Compound; Symmetry; System; Functional; Remark; Result
ZnInGaO4; R3m; V on Ga's site, ordered model, charge +2, no free-carrier scattering, 1e20 defects/cm³, averaged over directions; r2SCAN + T-matrix and Boltzmann transport; "this method missed its lab check on dopants that give free carriers; the defect's scattering is probably a little low; the real, disordered material conducts heat much less well; probably a little high, from the phonon mesh"; "suppression of the phonon thermal conductivity at 300 K 8.6 %; defect-induced thermal resistivity at 300 K 3.8 m K/kW"
gas-phase ion-pair formation e⁻ + SnCl(NMe2) → SnCl⁺ + NMe2⁻ + e⁻; -; -; CCSD(T)//ωB97X-D3(BJ); not checked against measurements; thermochemical reaction threshold ΔE(0 K) 9.53 eV
Ru(acac)3 adsorbed on Ru(0001) precovered with 3.8 NH per nm²; -; 1.59 nm² cell, acac: acetylacetonate; rev-vdW-DF2; -; "shortest adsorbate-surface Ru-Ru bond length 3.12 Å; shortest C–Ru bond length between adsorbate and surface 2.14 Å; shortest O–Ru bond length between adsorbate and surface 2.08 Å; r_max(C–C), adsorbate-internal bonds 1.52 Å; r_max(Ru–O), adsorbate-internal bonds 2.10 Å; r_max(C–O), adsorbate-internal bonds 1.45 Å"
the gas-phase reaction Al(iPr-amd)(C2H5)2 → Al(CH3CH(CH3)NC(CH3)NCHCH3)(C2H5)2 + CH3; -; iPr-amd: N,N'-diisopropylacetamidinate; a collision-limit estimate on ωB97M(2)//PBE0-D3(BJ) with Lindemann falloff; not checked against measurements; log10(k_max / s⁻¹) at 300 °C in 100 Pa N2, with k_max an upper bound on the rate constant -10.6
clean (110) surface of tungsten; -; "reaction TaCl5 → TaCl4* + Cl* at a full inhibitor layer of aniline (bound by aniline → C6H6N* + ½ H2; 2.0 per nm²), 1.48 nm² cell, gas at 10 Pa"; transition-state theory on rev-vdW-DF2//r2SCAN+rVV10; "not checked against measurements; the inhibitors move aside, over an unknown barrier; with estimated vibrations"; "Arrhenius activation energy at 400 °C, relative to the adsorbed state 0.29 eV; common logarithm of the forward reaction rate coefficient (per second, from the adsorbed state) at 400 °C 11.1; log10 kr (reverse reaction, kr in s⁻¹) at 400 °C 2.8; log10 of the reaction probability per impingement at T = 400 °C 0.0"
Ni(CO)4 on Al/Ni-terminated NiAl(110) with 3.2 preadsorbed CH3 per nm²; -; 0.94 nm² cell; RPBE//rev-vdW-DF2; "the same calculation in rev-vdW-DF2 missed its lab check on clean surfaces; it may split as it lands; it binds differently on the clean surface"; adsorption energy penalty vs. the clean surface (positive = weaker binding) -0.83 eV
M-phase (P21/c) HfO2 (-101) film with 16 layers of metal ions and vacuum on both sides; -; bare; r2SCAN+rVV10; not checked against measurements; "average Bader charge per cation in cation layer 7 from each surface, both sides averaged 2.65 e; average Bader charge per cation in cation layer 8 from each surface, both sides averaged 2.65 e"
rutile TiO2; P42/mnm; Fe on Ti's site, charge 0, spin 2, about D2h symmetry, nucleus: Fe with 6 O at 1.87 to 2.06 Å, part of the defect and with the most spin; DD-PBE0 on HSE06 geometries; "transition-metal guests' couplings missed their lab check; the orbital term is left out, and may be large"; "⁵⁷Fe isotropic HFC constant -13.8 MHz; b(⁵⁷Fe) in A∥ = a + 2b 3.53 MHz"